DFT results

Crystal, Symmetry, Method, Calculated band gap [eV]
cubic LuCu₄In, "F-43m, No. 216", WC, 0.00